Relaxed structures from a DFT study of Cl substituting for Al at the coincidence interface of Al-terminated θ-CuAl2(001) with N-terminated WC-type TaN(0001)

They can include metastable forms and reference structures, such as a clean host or a free molecule. Learned potentials proposed many of the starting structures, and made any amorphous part.

A slab (Al69ClCu35N60Ta45), relaxed in r2SCAN with the first 48 atoms held:
210
Lattice="6.0007 6.0007 0 -12.0015 6.0007 0 0 0 35.67" pbc="T T F"
Ta 0.441 1.294 13.439
Ta 2.414 3.296 13.401
Ta -6.003 5.741 13.444
Ta -8.792 6.501 13.379
Ta -3.972 7.672 13.428
Ta -4.737 10.483 13.443
Ta -2.379 2.1 13.466
Ta -5.167 2.895 13.484
Ta -0.363 4.107 13.478
Ta -3.17 4.881 13.535
Ta 4.445 5.267 13.467
Ta 1.62 6.073 13.479
Ta -1.151 6.881 13.515
Ta -6.811 8.509 13.485
Ta -2.006 9.705 13.464
N 0.851 2.896 14.829
N -1.916 3.66 14.823
N -4.884 4.519 14.79
N -7.643 5.353 14.808
N 0.045 5.705 14.819
N -10.351 6.089 14.806
N -2.757 6.54 14.824
N -5.588 7.357 14.766
N 2.057 7.645 14.844
N -8.462 8.091 14.787
N -3.585 9.213 14.848
N -1.157 0.886 14.882
N 2.834 4.846 14.869
N -6.291 10.122 14.871
N -0.752 8.518 15.038
Al -6.489 4.3 15.822
Al -5.239 8.851 15.843
Al -0.708 2.571 15.868
Al 3.184 6.413 15.864
Al -8.789 6.513 15.942
Al -2.411 8.03 15.896
Al -5.866 11.696 15.854
Al 2.431 3.262 15.98
Cu -4.394 6.072 15.993
Al 0.871 7.958 16.275
Cu -2.256 4.601 16.615
Al 0.235 5.35 16.665
Al -6.303 6.619 17.544
Al -4.516 4.263 17.617
Cu -1.063 0.654 17.703
Cu -2.762 2.56 17.84
Cu -3.429 9.233 17.809
Cu -8.434 8.206 17.868
N -1.25 0.968 6.515
N 0.751 2.969 6.51
N -2.046 3.766 6.535
N -4.841 4.563 6.535
N 2.753 4.971 6.513
N -7.643 5.362 6.508
N -0.045 5.766 6.534
N -10.449 6.167 6.499
N -2.842 6.562 6.536
N -5.645 7.365 6.513
N 1.955 7.767 6.534
N -8.447 8.169 6.498
N -0.841 8.561 6.533
N -3.644 9.365 6.512
N -6.45 10.17 6.506
Ta 0.403 1.315 7.565
Ta -2.394 2.114 7.592
Ta -5.192 2.912 7.6
Ta 2.405 3.317 7.561
Ta -0.393 4.114 7.59
Ta -3.191 4.912 7.605
Ta 4.405 5.317 7.573
Ta -5.994 5.714 7.578
Ta 1.607 6.115 7.591
Ta -8.796 6.516 7.553
Ta -1.191 6.912 7.603
Ta -3.994 7.715 7.579
Ta -6.795 8.516 7.566
Ta -1.993 9.714 7.578
Ta -4.796 10.515 7.564
N -1.177 0.893 9.141
N 0.822 2.896 9.135
N 2.827 4.899 9.14
N -7.568 5.285 9.136
N -10.377 6.09 9.125
N -5.571 7.291 9.14
N -8.372 8.095 9.125
N -3.567 9.287 9.14
N -6.373 10.092 9.134
N -1.975 3.694 9.162
N -4.768 4.488 9.163
N 0.027 5.695 9.162
N -2.766 6.486 9.165
N 2.027 7.694 9.161
N -0.768 8.487 9.162
Ta 0.423 1.292 10.542
Ta 2.426 3.294 10.535
Ta -8.775 6.49 10.525
Ta -6.774 8.494 10.547
Ta -4.773 10.489 10.542
Ta -2.374 2.093 10.571
Ta -5.172 2.892 10.581
Ta -0.375 4.094 10.568
Ta -3.172 4.889 10.589
Ta 4.429 5.293 10.554
Ta -5.972 5.692 10.555
Ta 1.628 6.094 10.569
Ta -1.17 6.891 10.585
Ta -3.97 7.686 10.554
Ta -1.968 9.687 10.557
N -1.175 0.89 11.993
N 0.82 2.891 11.978
N -1.981 3.698 12.025
N -4.779 4.498 12.026
N 2.835 4.899 11.992
N -7.58 5.293 11.98
N 0.025 5.701 12.019
N -10.387 6.095 11.968
N -2.763 6.479 12.026
N -5.59 7.309 11.982
N 2.022 7.7 12.018
N -8.379 8.103 11.964
N -0.774 8.499 12.023
N -3.571 9.29 11.986
N -6.374 10.095 11.997
Cu -10.681 7.277 17.733
Cu 2.147 6.406 18.082
Cu -0.395 3.399 18.161
Cu -6.928 3.853 18.221
Cu -3.797 6.686 18.249
Cu -6.061 9.091 18.196
Al -8.781 5.524 18.508
Al 3.877 4.619 18.897
Al -2.349 4.739 19.226
Al -1.701 7.655 19.231
Al -5.496 11.428 19.327
Al 0.272 5.665 19.523
Al 1.722 2.982 19.586
Al -4.443 2.536 19.705
Al -1.496 1.493 19.805
Al -5.57 5.427 19.812
Al -7.296 7.445 19.904
Al -4.36 8.591 19.931
Cu -9.59 6.641 20.533
Cu -0.545 3.586 20.62
Cu 2.416 6.361 20.581
Cu -6.549 3.359 20.704
Cu -3.503 6.401 20.732
Cu -6.488 9.558 20.705
Al 0.419 1.474 21.839
Al -7.606 5.443 21.811
Al 4.49 5.519 21.787
Al -2.676 2.586 21.906
Al -1.509 5.524 21.918
Al -4.46 10.468 21.911
Al -4.532 4.385 22.037
Al 1.464 4.455 21.951
Al -5.632 7.36 22.037
Al 0.385 7.402 21.964
Al -2.559 8.479 21.958
Al -8.625 8.572 22
Cu -0.566 3.486 23.035
Cu -9.591 6.482 23.098
Cu 2.408 6.481 23.085
Cu -6.582 3.463 23.167
Cu -3.541 6.448 23.151
Cu -6.541 9.481 23.213
Al -1.625 1.56 24.063
Al 3.366 4.434 24.073
Al -5.713 11.639 24.061
Al -8.611 4.474 24.197
Al 0.341 5.481 24.19
Al -4.501 8.51 24.223
Al -4.595 2.485 24.324
Al 1.453 2.483 24.297
Al -2.585 4.409 24.272
Al -7.587 7.373 24.272
Al -1.573 7.439 24.345
Al -5.578 5.466 24.357
Cu -6.637 3.393 25.649
Cu -0.559 3.419 25.572
Cu -3.583 6.474 25.607
Al 2.527 6.39 25.782
Al -6.592 9.767 25.908
Cu -5.82 7.416 26.137
Cu -2.903 2.758 26.195
Al -10.013 5.906 26.196
Al -0.65 0.845 26.305
Cu 2.845 4.094 26.44
Al -3.179 9.18 26.471
Cu 0.384 5.44 26.636
Al -7.344 5.518 26.58
Cu -8.263 7.785 26.716
Cu 1.312 2.233 26.753
Cu -1.584 7.36 26.915
Al -4.708 4.445 27
Al -2.068 4.955 27.049
Cu 0.959 7.843 27.126
Al -3.984 6.987 28.014
Al -0.144 3.53 28.321
Al 4.596 4.962 28.258
Al -0.855 9.295 28.251
Al -4.787 10.195 28.338
Al -2.245 1.633 28.366
Al 1.976 5.578 28.584
Al -6.546 8.103 28.553
Al 0.596 0.856 28.74
Al 2.697 2.901 28.787
Al -8.648 6.182 28.881
Al -0.546 6.351 28.91
Al -5.903 5.562 29.378
Cl -5.301 5.093 31.371

A slab (Al69ClCu35N60Ta45), relaxed in r2SCAN with the first 48 atoms held:
210
Lattice="6.0007 6.0007 0 -12.0015 6.0007 0 0 0 35.67" pbc="T T F"
Ta 0.441 1.294 13.439
Ta 2.414 3.296 13.401
Ta -6.003 5.741 13.444
Ta -8.792 6.501 13.379
Ta -3.972 7.672 13.428
Ta -4.737 10.483 13.443
Ta -2.379 2.1 13.466
Ta -5.167 2.895 13.484
Ta -0.363 4.107 13.478
Ta -3.17 4.881 13.535
Ta 4.445 5.267 13.467
Ta 1.62 6.073 13.479
Ta -1.151 6.881 13.515
Ta -6.811 8.509 13.485
Ta -2.006 9.705 13.464
N 0.851 2.896 14.829
N -1.916 3.66 14.823
N -4.884 4.519 14.79
N -7.643 5.353 14.808
N 0.045 5.705 14.819
N -10.351 6.089 14.806
N -2.757 6.54 14.824
N -5.588 7.357 14.766
N 2.057 7.645 14.844
N -8.462 8.091 14.787
N -3.585 9.213 14.848
N -1.157 0.886 14.882
N 2.834 4.846 14.869
N -6.291 10.122 14.871
N -0.752 8.518 15.038
Al -6.489 4.3 15.822
Al -5.239 8.851 15.843
Al -0.708 2.571 15.868
Al 3.184 6.413 15.864
Al -8.789 6.513 15.942
Al -2.411 8.03 15.896
Al -5.866 11.696 15.854
Al 2.431 3.262 15.98
Cu -4.394 6.072 15.993
Al 0.871 7.958 16.275
Cu -2.256 4.601 16.615
Al 0.235 5.35 16.665
Al -6.303 6.619 17.544
Al -4.516 4.263 17.617
Cu -1.063 0.654 17.703
Cu -2.762 2.56 17.84
Cu -3.429 9.233 17.809
Cu -8.434 8.206 17.868
N -1.25 0.968 6.515
N 0.751 2.969 6.51
N -2.046 3.766 6.535
N -4.841 4.563 6.535
N 2.753 4.971 6.513
N -7.643 5.363 6.508
N -0.045 5.766 6.534
N -10.449 6.167 6.499
N -2.842 6.563 6.536
N -5.645 7.365 6.512
N 1.956 7.767 6.533
N -8.447 8.169 6.498
N -0.841 8.562 6.533
N -3.644 9.365 6.512
N -6.45 10.17 6.506
Ta 0.403 1.316 7.565
Ta -2.394 2.114 7.592
Ta -5.192 2.912 7.6
Ta 2.405 3.318 7.561
Ta -0.393 4.114 7.589
Ta -3.191 4.912 7.605
Ta 4.405 5.317 7.573
Ta -5.994 5.714 7.578
Ta 1.607 6.115 7.591
Ta -8.796 6.516 7.553
Ta -1.191 6.912 7.603
Ta -3.994 7.715 7.579
Ta -6.795 8.516 7.566
Ta -1.992 9.714 7.578
Ta -4.796 10.516 7.564
N -1.177 0.893 9.141
N 0.822 2.896 9.135
N 2.827 4.899 9.14
N -7.568 5.285 9.136
N -10.377 6.09 9.124
N -5.571 7.291 9.14
N -8.372 8.095 9.125
N -3.567 9.287 9.14
N -6.373 10.092 9.134
N -1.975 3.694 9.162
N -4.768 4.488 9.163
N 0.028 5.695 9.161
N -2.766 6.486 9.165
N 2.027 7.694 9.161
N -0.768 8.487 9.162
Ta 0.423 1.292 10.542
Ta 2.426 3.295 10.535
Ta -8.775 6.49 10.525
Ta -6.774 8.494 10.547
Ta -4.773 10.489 10.542
Ta -2.374 2.093 10.571
Ta -5.172 2.892 10.581
Ta -0.375 4.093 10.568
Ta -3.172 4.889 10.588
Ta 4.429 5.293 10.554
Ta -5.971 5.692 10.555
Ta 1.628 6.094 10.569
Ta -1.17 6.891 10.585
Ta -3.97 7.686 10.554
Ta -1.968 9.687 10.557
N -1.175 0.89 11.993
N 0.82 2.891 11.978
N -1.98 3.698 12.025
N -4.779 4.498 12.026
N 2.835 4.899 11.992
N -7.58 5.293 11.98
N 0.025 5.701 12.019
N -10.387 6.095 11.968
N -2.764 6.479 12.026
N -5.59 7.309 11.982
N 2.022 7.7 12.018
N -8.379 8.103 11.964
N -0.774 8.499 12.023
N -3.571 9.291 11.986
N -6.373 10.095 11.997
Cu -10.678 7.273 17.73
Cu 2.137 6.407 18.076
Cu -0.409 3.407 18.158
Cu -6.923 3.844 18.224
Cu -6.06 9.094 18.193
Cu -3.804 6.688 18.263
Al -8.774 5.517 18.513
Al 3.872 4.627 18.899
Al -2.364 4.739 19.236
Al -1.705 7.656 19.256
Al -5.49 11.417 19.303
Al 0.266 5.667 19.525
Al 1.708 2.985 19.561
Al -4.479 2.539 19.69
Al -1.474 1.479 19.809
Al -5.571 5.431 19.819
Al -7.287 7.45 19.9
Al -4.362 8.615 19.939
Cu -9.596 6.654 20.515
Cu -0.561 3.582 20.617
Cu 2.416 6.38 20.572
Cu -6.571 3.375 20.717
Cu -3.508 6.412 20.743
Cu -6.499 9.565 20.71
Al -7.613 5.457 21.817
Al 4.494 5.529 21.799
Al 0.428 1.472 21.852
Al -2.689 2.571 21.888
Al 1.438 4.463 21.911
Al -1.504 5.53 21.925
Al -4.495 10.495 21.926
Al 0.375 7.412 21.964
Al -2.587 8.503 21.986
Al -8.632 8.58 21.966
Al -4.552 4.385 22.055
Al -5.65 7.386 22.052
Cu -0.564 3.465 23.027
Cu -9.581 6.497 23.073
Cu -3.553 6.461 23.14
Cu 2.39 6.477 23.075
Cu -6.606 3.466 23.171
Cu -6.567 9.507 23.234
Al -1.599 1.49 24.017
Al 3.267 4.406 24.002
Al -2.638 4.346 24.181
Al -8.646 4.509 24.22
Al 0.369 5.427 24.214
Al -5.643 11.619 24.154
Al -7.61 7.383 24.266
Al -1.551 7.418 24.344
Al -4.538 8.528 24.269
Al -4.623 2.432 24.356
Al 1.464 2.399 24.384
Al -5.636 5.5 24.361
Cu -0.532 3.373 25.53
Cu -6.655 3.427 25.634
Cu -3.611 6.535 25.564
Al -6.857 9.714 25.845
Al 2.548 6.304 25.869
Cu -2.829 2.682 26.173
Cu -5.871 7.437 26.173
Cu 2.578 3.946 26.309
Al -0.801 0.883 26.352
Al -10.065 5.759 26.409
Al -3.059 9.213 26.542
Al -2.055 5.022 26.733
Cu 0.35 5.421 26.677
Cu -8.364 7.678 26.705
Al -4.664 4.446 26.781
Cu 1.224 2.042 26.923
Al -7.329 5.492 26.886
Cu -1.52 7.372 26.933
Cu 0.968 7.856 26.999
Al -3.928 6.999 27.992
Al -5.21 9.824 28.032
Al -0.467 3.323 28.132
Al 4.311 4.982 28.154
Al -0.689 9.207 28.306
Al -2.684 1.582 28.496
Al -6.704 7.729 28.645
Al 0.392 0.608 28.748
Al 1.747 5.34 28.708
Al 2.692 2.784 28.782
Al -0.863 6.038 28.95
Al -3.097 4.255 29.151
Al -5.627 5.362 29.3
Cl -10.221 7.208 30.478

A slab (Al69ClCu35N60Ta45), relaxed in r2SCAN with the first 48 atoms held:
210
Lattice="6.0007 6.0007 0 -12.0015 6.0007 0 0 0 35.67" pbc="T T F"
Ta 0.441 1.294 13.439
Ta 2.414 3.296 13.401
Ta -6.003 5.741 13.444
Ta -8.792 6.501 13.379
Ta -3.972 7.672 13.428
Ta -4.737 10.483 13.443
Ta -2.379 2.1 13.466
Ta -5.167 2.895 13.484
Ta -0.363 4.107 13.478
Ta -3.17 4.881 13.535
Ta 4.445 5.267 13.467
Ta 1.62 6.073 13.479
Ta -1.151 6.881 13.515
Ta -6.811 8.509 13.485
Ta -2.006 9.705 13.464
N 0.851 2.896 14.829
N -1.916 3.66 14.823
N -4.884 4.519 14.79
N -7.643 5.353 14.808
N 0.045 5.705 14.819
N -10.351 6.089 14.806
N -2.757 6.54 14.824
N -5.588 7.357 14.766
N 2.057 7.645 14.844
N -8.462 8.091 14.787
N -3.585 9.213 14.848
N -1.157 0.886 14.882
N 2.834 4.846 14.869
N -6.291 10.122 14.871
N -0.752 8.518 15.038
Al -6.489 4.3 15.822
Al -5.239 8.851 15.843
Al -0.708 2.571 15.868
Al 3.184 6.413 15.864
Al -8.789 6.513 15.942
Al -2.411 8.03 15.896
Al -5.866 11.696 15.854
Al 2.431 3.262 15.98
Cu -4.394 6.072 15.993
Al 0.871 7.958 16.275
Cu -2.256 4.601 16.615
Al 0.235 5.35 16.665
Al -6.303 6.619 17.544
Al -4.516 4.263 17.617
Cu -1.063 0.654 17.703
Cu -2.762 2.56 17.84
Cu -3.429 9.233 17.809
Cu -8.434 8.206 17.868
N -1.25 0.968 6.515
N 0.751 2.969 6.51
N -2.046 3.766 6.535
N -4.841 4.563 6.535
N 2.753 4.971 6.513
N -7.643 5.362 6.508
N -0.045 5.766 6.534
N -10.449 6.167 6.499
N -2.842 6.563 6.536
N -5.645 7.365 6.513
N 1.955 7.767 6.533
N -8.447 8.169 6.498
N -0.841 8.562 6.533
N -3.644 9.365 6.512
N -6.45 10.17 6.506
Ta 0.403 1.316 7.564
Ta -2.394 2.114 7.592
Ta -5.192 2.912 7.6
Ta 2.405 3.318 7.561
Ta -0.393 4.114 7.589
Ta -3.191 4.912 7.605
Ta 4.405 5.317 7.573
Ta -5.994 5.714 7.578
Ta 1.607 6.115 7.591
Ta -8.796 6.516 7.553
Ta -1.191 6.912 7.603
Ta -3.994 7.715 7.579
Ta -6.795 8.516 7.566
Ta -1.992 9.714 7.578
Ta -4.796 10.516 7.564
N -1.177 0.893 9.141
N 0.822 2.896 9.135
N 2.827 4.899 9.139
N -7.568 5.285 9.136
N -10.377 6.09 9.124
N -5.571 7.291 9.14
N -8.372 8.095 9.125
N -3.567 9.287 9.14
N -6.373 10.092 9.134
N -1.975 3.694 9.162
N -4.768 4.488 9.163
N 0.027 5.695 9.161
N -2.766 6.486 9.165
N 2.027 7.694 9.161
N -0.768 8.487 9.162
Ta 0.423 1.292 10.541
Ta 2.426 3.294 10.534
Ta -8.775 6.49 10.525
Ta -6.774 8.494 10.546
Ta -4.773 10.489 10.542
Ta -2.374 2.093 10.571
Ta -5.172 2.892 10.581
Ta -0.375 4.093 10.568
Ta -3.172 4.889 10.588
Ta 4.429 5.293 10.554
Ta -5.972 5.692 10.555
Ta 1.628 6.094 10.569
Ta -1.17 6.891 10.585
Ta -3.97 7.686 10.554
Ta -1.968 9.687 10.557
N -1.175 0.89 11.993
N 0.82 2.891 11.977
N -1.98 3.698 12.025
N -4.779 4.498 12.026
N 2.835 4.899 11.992
N -7.58 5.293 11.98
N 0.025 5.701 12.018
N -10.387 6.095 11.968
N -2.764 6.479 12.026
N -5.59 7.309 11.982
N 2.022 7.699 12.018
N -8.379 8.103 11.964
N -0.774 8.499 12.023
N -3.571 9.291 11.986
N -6.373 10.095 11.996
Cu -10.683 7.288 17.74
Cu 2.176 6.386 18.103
Cu -0.372 3.375 18.177
Cu -6.939 3.886 18.195
Cu -3.78 6.676 18.219
Cu -6.074 9.114 18.186
Al -8.797 5.527 18.52
Al 3.882 4.606 18.91
Al -1.666 7.64 19.149
Al -2.317 4.722 19.208
Al -5.499 11.436 19.342
Al 0.295 5.626 19.539
Al 1.742 2.957 19.643
Al -4.344 2.493 19.732
Al -1.506 1.458 19.821
Al -5.565 5.454 19.794
Al -7.315 7.458 19.897
Al -4.381 8.574 19.9
Cu -6.491 3.329 20.6
Cu 2.432 6.278 20.637
Cu -9.59 6.618 20.567
Cu -0.526 3.541 20.661
Cu -3.465 6.395 20.661
Cu -6.484 9.55 20.719
Al -7.607 5.421 21.748
Al -2.538 8.485 21.848
Al 0.423 1.446 21.892
Al -1.493 5.49 21.909
Al 4.495 5.486 21.859
Al 0.405 7.357 21.938
Al -4.465 10.466 21.908
Al -2.648 2.484 21.967
Al -4.457 4.345 21.957
Al 1.462 4.405 22.049
Al -5.639 7.373 22.011
Al -8.602 8.549 22.041
Cu -6.559 3.449 23.014
Cu -3.533 6.45 23.044
Cu -0.565 3.453 23.092
Cu -9.574 6.464 23.137
Cu 2.37 6.417 23.183
Cu -6.51 9.458 23.24
Al -1.606 1.458 24.116
Al -8.579 4.432 24.113
Al -5.675 11.596 24.131
Al -2.61 4.387 24.242
Al 3.411 4.384 24.16
Al -5.614 5.494 24.15
Al -1.531 7.441 24.177
Al -4.472 8.469 24.215
Al -4.593 2.454 24.318
Al -7.569 7.379 24.315
Al 1.491 2.435 24.409
Al 0.279 5.435 24.376
Cu -6.614 3.373 25.475
Cu -3.454 6.51 25.495
Cu -0.571 3.324 25.562
Al 2.431 6.276 25.859
Al -6.496 9.638 25.951
Cu -2.801 2.627 26.198
Al -10.006 5.908 26.226
Cu -5.712 7.213 26.203
Al -0.7 0.793 26.434
Al -2.981 9.11 26.352
Cu 2.99 3.985 26.539
Al -4.68 4.578 26.483
Al -7.344 5.38 26.535
Cu -1.298 7.313 26.739
Cu -8.202 7.66 26.731
Cu 1.292 2.28 26.945
Al -2.014 5.034 26.947
Cu 0.492 5.033 26.96
Cu 1.008 8.134 27.029
Al -3.689 7.113 27.986
Al -0.808 3.038 28.158
Al -4.504 10.084 28.304
Al 4.764 4.875 28.351
Al 3.151 7.26 28.434
Al -6.346 8.178 28.502
Al 0.055 6.71 28.735
Al -3.611 3.786 28.764
Al 2.07 4.893 28.825
Al -5.74 5.55 28.841
Al -11.273 6.695 28.779
Al -8.479 5.961 28.871
Al -9.024 8.559 28.934
Cl -0.719 6.957 30.697

A slab (Al70Cu35N60Ta45), relaxed in r2SCAN with the first 48 atoms held:
210
Lattice="6.0007 6.0007 0 -12.0015 6.0007 0 0 0 35.67" pbc="T T F"
Ta 0.441 1.294 13.439
Ta 2.414 3.296 13.401
Ta -6.003 5.741 13.444
Ta -8.792 6.501 13.379
Ta -3.972 7.672 13.428
Ta -4.737 10.483 13.443
Ta -2.379 2.1 13.466
Ta -5.167 2.895 13.484
Ta -0.363 4.107 13.478
Ta -3.17 4.881 13.535
Ta 4.445 5.267 13.467
Ta 1.62 6.073 13.479
Ta -1.151 6.881 13.515
Ta -6.811 8.509 13.485
Ta -2.006 9.705 13.464
N 0.851 2.896 14.829
N -1.916 3.66 14.823
N -4.884 4.519 14.79
N -7.643 5.353 14.808
N 0.045 5.705 14.819
N -10.351 6.089 14.806
N -2.757 6.54 14.824
N -5.588 7.357 14.766
N 2.057 7.645 14.844
N -8.462 8.091 14.787
N -3.585 9.213 14.848
N -1.157 0.886 14.882
N 2.834 4.846 14.869
N -6.291 10.122 14.871
N -0.752 8.518 15.038
Al -6.489 4.3 15.822
Al -5.239 8.851 15.843
Al -0.708 2.571 15.868
Al 3.184 6.413 15.864
Al -8.789 6.513 15.942
Al -2.411 8.03 15.896
Al -5.866 11.696 15.854
Al 2.431 3.262 15.98
Cu -4.394 6.072 15.993
Al 0.871 7.958 16.275
Cu -2.256 4.601 16.615
Al 0.235 5.35 16.665
Al -6.303 6.619 17.544
Al -4.516 4.263 17.617
Cu -1.063 0.654 17.703
Cu -2.762 2.56 17.84
Cu -3.429 9.233 17.809
Cu -8.434 8.206 17.868
N -1.25 0.968 6.515
N 0.751 2.969 6.51
N -2.046 3.766 6.535
N -4.841 4.563 6.535
N 2.753 4.971 6.513
N -7.643 5.362 6.508
N -0.045 5.766 6.534
N -10.449 6.167 6.499
N -2.842 6.562 6.536
N -5.645 7.365 6.512
N 1.956 7.767 6.533
N -8.447 8.169 6.498
N -0.841 8.562 6.533
N -3.644 9.365 6.512
N -6.45 10.17 6.506
Ta 0.403 1.315 7.564
Ta -2.394 2.114 7.592
Ta -5.192 2.912 7.6
Ta 2.405 3.317 7.561
Ta -0.393 4.114 7.589
Ta -3.191 4.912 7.605
Ta 4.405 5.317 7.573
Ta -5.994 5.714 7.578
Ta 1.607 6.115 7.591
Ta -8.796 6.516 7.553
Ta -1.191 6.912 7.602
Ta -3.994 7.715 7.578
Ta -6.795 8.516 7.566
Ta -1.992 9.714 7.578
Ta -4.796 10.515 7.564
N -1.177 0.893 9.141
N 0.822 2.896 9.135
N 2.827 4.899 9.139
N -7.568 5.285 9.136
N -10.377 6.09 9.124
N -5.571 7.291 9.14
N -8.372 8.095 9.124
N -3.567 9.287 9.14
N -6.373 10.092 9.134
N -1.975 3.694 9.162
N -4.768 4.488 9.163
N 0.027 5.695 9.161
N -2.765 6.486 9.165
N 2.027 7.694 9.161
N -0.768 8.487 9.162
Ta 0.423 1.292 10.541
Ta 2.426 3.294 10.535
Ta -8.775 6.49 10.525
Ta -6.774 8.494 10.546
Ta -4.773 10.489 10.542
Ta -2.374 2.093 10.57
Ta -5.172 2.892 10.581
Ta -0.375 4.093 10.568
Ta -3.172 4.889 10.588
Ta 4.429 5.293 10.554
Ta -5.972 5.692 10.555
Ta 1.628 6.094 10.569
Ta -1.17 6.891 10.585
Ta -3.97 7.686 10.554
Ta -1.968 9.687 10.557
N -1.175 0.89 11.993
N 0.82 2.891 11.978
N -1.98 3.698 12.025
N -4.779 4.498 12.026
N 2.835 4.899 11.992
N -7.58 5.293 11.98
N 0.025 5.701 12.019
N -10.387 6.095 11.968
N -2.764 6.479 12.026
N -5.59 7.309 11.982
N 2.022 7.699 12.018
N -8.379 8.103 11.964
N -0.774 8.499 12.023
N -3.571 9.29 11.986
N -6.373 10.095 11.997
Cu -10.684 7.274 17.722
Cu 2.156 6.403 18.079
Cu -0.386 3.388 18.163
Cu -6.933 3.859 18.222
Cu -3.8 6.683 18.249
Cu -6.063 9.092 18.194
Al -8.789 5.525 18.526
Al 3.869 4.61 18.898
Al -2.339 4.735 19.22
Al -1.695 7.643 19.215
Al -5.493 11.416 19.327
Al 0.292 5.646 19.517
Al 1.734 2.925 19.613
Al -4.434 2.538 19.706
Al -1.478 1.487 19.808
Al -5.585 5.428 19.815
Al -7.325 7.44 19.91
Al -4.366 8.597 19.93
Cu -0.53 3.579 20.626
Cu 2.428 6.36 20.578
Cu -9.592 6.6 20.587
Cu -6.555 3.348 20.689
Cu -3.508 6.395 20.717
Cu -6.499 9.546 20.71
Al -7.626 5.435 21.837
Al 4.489 5.507 21.792
Al 0.423 1.46 21.866
Al -2.66 2.58 21.899
Al 1.488 4.444 21.942
Al -1.509 5.525 21.903
Al 0.389 7.393 21.947
Al -2.574 8.476 21.941
Al -4.481 10.473 21.93
Al -4.529 4.368 22.025
Al -5.651 7.367 22.026
Al -8.627 8.534 22.04
Cu -0.559 3.496 23.039
Cu -6.598 3.447 23.137
Cu -3.55 6.446 23.125
Cu 2.415 6.48 23.081
Cu -9.598 6.455 23.197
Cu -6.543 9.475 23.224
Al -1.616 1.573 24.059
Al 3.373 4.425 24.092
Al -5.772 11.64 24.089
Al -8.623 4.411 24.227
Al 0.361 5.494 24.164
Al -4.538 8.468 24.234
Al -4.599 2.499 24.314
Al 1.448 2.499 24.314
Al -2.576 4.43 24.274
Al -5.65 5.51 24.271
Al -7.585 7.416 24.349
Al -1.577 7.417 24.324
Cu -6.711 3.367 25.611
Cu -0.493 3.505 25.584
Cu -3.565 6.472 25.575
Al 2.532 6.405 25.756
Al -9.955 6.034 26.041
Al -6.533 9.76 25.954
Cu -2.78 2.704 26.105
Cu -5.763 7.357 26.287
Al -0.655 0.995 26.351
Cu 2.885 4.16 26.474
Al -3.337 9.096 26.528
Al -4.695 4.452 26.552
Al -7.396 5.483 26.616
Cu 0.324 5.623 26.602
Cu 1.376 2.278 26.789
Cu -8.191 7.859 26.771
Cu -1.597 7.384 26.92
Al -2.048 4.901 27.091
Cu 1.082 7.939 27.186
Al -3.826 6.719 28.089
Al -0.699 9.287 28.25
Al 0.041 3.723 28.342
Al 4.58 5.17 28.25
Al -4.779 10.473 28.322
Al -2.302 1.909 28.503
Al 1.991 5.733 28.536
Al -6.454 8.387 28.592
Al 0.466 1.081 28.819
Al 2.746 3.07 28.818
Al -8.806 6.397 28.847
Al -0.557 6.443 28.941
Al -3.996 3.919 29.055
Al -6.118 5.726 29.1
